GdO in P4/mmm, #123
functional: DFT (r2SCAN)
remark: the magnetic order is undecided
net magnetic moment: 2.03 μB/atom